Simulation summary

PBE force theorem, Monte Carlo predicts that MnTcO3 (R3c, no. 161) (transition: Néel) has a Néel temperature T_N from force-theorem exchange parameters of 575 K. PBE force theorem, Monte Carlo gives KLaTc2O6 (R32, no. 155) (transition: Néel) a Néel temperature T_N from force-theorem exchange parameters of 825 K. PBE force theorem, Monte Carlo predicts that MnO (Pmn21, no. 31) (transition: Néel) has a Néel temperature T_N from force-theorem exchange parameters of 403 K. In experiments on MnO (Fm-3m), the Néel temperature is 122 K (susceptibility maximum). PBE force theorem, Monte Carlo predicts that Rb2MnPdF6 (P4/mmm, no. 123) (transition: Néel) has a Néel temperature T_N from force-theorem exchange parameters of 521 K. PBE force theorem, Monte Carlo predicts that NiTcO3 (R3c, no. 161) (transition: Néel) has a Néel temperature T_N from force-theorem exchange parameters of 570 K. PBE force theorem, Monte Carlo gives NiTeO4 (Pnc2, no. 30) (transition: Néel) a Néel temperature T_N from force-theorem exchange parameters of 164 K. PBE force theorem, Monte Carlo gives Fe3CrO6 (Pc, no. 7) (transition: Néel) a Néel temperature T_N from force-theorem exchange parameters of 1169 K. PBE force theorem, Monte Carlo gives CrF2 (I4/mcm, no. 140) (transition: Néel) a Néel temperature T_N from force-theorem exchange parameters of 509 K. As measured, CrF2 (distorted rutile, P21/c) has a Néel temperature of 53 K (neutron diffraction). PBE force theorem, Monte Carlo gives Rb2HgNiF6 (Fm-3m, no. 225) (transition: Néel) a Néel temperature T_N from force-theorem exchange parameters of 38 K. PBE force theorem, Monte Carlo gives SrCaTc2O6 (Pmc21, no. 26) (transition: Néel) a Néel temperature T_N from force-theorem exchange parameters of 794 K. PBE force theorem, Monte Carlo predicts that NaCuFe2O4 (P21, no. 4) (transition: Néel) has a Néel temperature T_N from force-theorem exchange parameters of 1436 K. PBE force theorem, Monte Carlo gives Ni2PdO3 (P-3m1) (transition: Néel) a Néel temperature T_N from force-theorem exchange parameters of 607 K. PBE force theorem, Monte Carlo gives Rb2MnCl5 (P4/mmm, no. 123) (transition: Néel) a Néel temperature T_N from force-theorem exchange parameters of 110 K. PBE force theorem, Monte Carlo gives Mn2FePt4Ga (I4/mmm, no. 139) (transition: Néel) a Néel temperature T_N from force-theorem exchange parameters of 833 K. PBE force theorem, Monte Carlo predicts that MnCl (R-3m, no. 166) (transition: Néel) has a Néel temperature T_N from force-theorem exchange parameters of 406 K. PBE force theorem, Monte Carlo gives MnFe2Au (P4mm, no. 99) (transition: Néel) a Néel temperature T_N from force-theorem exchange parameters of 836 K.